DFT results

At the r²SCAN+rVV10 level, potassium gallium antimonide (KGaSb) (Pmmn, no. 59) shows an absorption of a small sphere in water (400 to 700 nm) of 15 μm²/μm³ and an absorption of a small sphere in water (700 to 1350 nm) of 8.3 μm²/μm³.
According to r²SCAN, SrMg3Rh intermetallic (Pm-3m, no. 221) has an absorption of a small sphere in water (400 to 700 nm) of 19 μm²/μm³ and an absorption of a small sphere in water (700 to 1350 nm) of 13 μm²/μm³.
At the r²SCAN level, scandium oxide (Sc4O) (Pm-3m, no. 221) shows an absorption of a small sphere in water (400 to 700 nm) of 24 μm²/μm³ and an absorption of a small sphere in water (700 to 1350 nm) of 6.9 μm²/μm³.
According to r²SCAN, Ca3Au2Al4 intermetallic (C2/m, no. 12) has an absorption of a small sphere in water (400 to 700 nm) of 23 μm²/μm³ and an absorption of a small sphere in water (700 to 1350 nm) of 5.1 μm²/μm³.
At the r²SCAN level, ScZr3C2S2 (P3m1, no. 156) shows an absorption of a small sphere in water (400 to 700 nm) of 18 μm²/μm³ and an absorption of a small sphere in water (700 to 1350 nm) of 6.9 μm²/μm³.
At the r²SCAN+rVV10 level, Sc4AsTe4 (C2/m) shows an absorption of a small sphere in water (400 to 700 nm) of 12 μm²/μm³ and an absorption of a small sphere in water (700 to 1350 nm) of 3.5 μm²/μm³.
At the r²SCAN level, strontium lanthanum boride (SrLaB12) (Fm-3m, no. 225) shows an absorption of a small sphere in water (400 to 700 nm) of 7.4 μm²/μm³ and an absorption of a small sphere in water (700 to 1350 nm) of 20 μm²/μm³.
At the r²SCAN level, Sr2PdPtN2 (Pmmm) shows an absorption of a small sphere in water (400 to 700 nm) of 24 μm²/μm³ and an absorption of a small sphere in water (700 to 1350 nm) of 11 μm²/μm³.
According to r²SCAN, La8AuSn2 intermetallic (C2/m, no. 12) has an absorption of a small sphere in water (400 to 700 nm) of 18 μm²/μm³ and an absorption of a small sphere in water (700 to 1350 nm) of 4.8 μm²/μm³.
According to r²SCAN+rVV10, LaYAg2Bi4 intermetallic (P4mm, no. 99) has an absorption of a small sphere in water (400 to 700 nm) of 13 μm²/μm³ and an absorption of a small sphere in water (700 to 1350 nm) of 6.3 μm²/μm³.
At the r²SCAN level, CaMg3Rh intermetallic (P21/m, no. 11) shows an absorption of a small sphere in water (400 to 700 nm) of 24 μm²/μm³ and an absorption of a small sphere in water (700 to 1350 nm) of 4.0 μm²/μm³.
According to r²SCAN, Ca2NiAu3Ga4 intermetallic (P-4m2, no. 115) has an absorption of a small sphere in water (400 to 700 nm) of 24 μm²/μm³ and an absorption of a small sphere in water (700 to 1350 nm) of 4.5 μm²/μm³.